Calculated properties

We ran r2SCAN on a Ga atom (neighbours O at 1.89, 1.94, 1.97 and 1.97 Å; H at 1.69 Å; nearest metal In at 3.00 Å; 1.69 Å from the defect) at an O vacancy holding one H (charge +1; as H on metal; the missing O was bonded to 2 In, 1 Ga and 1 Zn; nearest metals Ga at 2.0 Å, In at 2.3 Å, Zn at 2.3 Å, In at 2.4 Å and Zn at 3.3 Å) in InGaZnO₄ with an amorphous structure (remark: not checked against measurements; a learned potential made the glass; without the cell's charged background, about 0.2 eV higher per unit of positive charge; with the core hole its sign may differ) and found that its initial-state Ga 1s core-level binding energy shift relative to the Ga average in the defect-free film is 0.70 eV and its initial-state chemical shift of the Ga 1s XPS binding energy from the same atom's defect-free value is 0.29 eV. When a Ga atom (neighbours O at 1.94, 1.95, 1.95 and 2.05 Å; H at 1.62 Å; nearest metal Ga at 2.93 Å; 1.62 Å from the defect) at an O vacancy holding one H (charge -1; as H on metal; the missing O was bonded to 3 Ga; nearest metals Ga at 1.6 Å, Ga at 1.9 Å, Ga at 2.4 Å, Ga at 3.2 Å and Ga at 3.5 Å) in Ga₂O₃ with an amorphous structure is calculated with r2SCAN (remark: not checked against measurements; a learned potential made the glass; metals trap two of the electrons, and in HSE06 such forms are almost never as stable as charge +1; without the cell's charged background, about 0.2 eV higher per unit of positive charge; with the core hole its sign may differ), the initial-state Ga 1s core-level binding energy shift relative to the Ga average in the defect-free film is 0.37 eV and the initial-state chemical shift of the Ga 1s XPS binding energy from the same atom's defect-free value is 0.38 eV.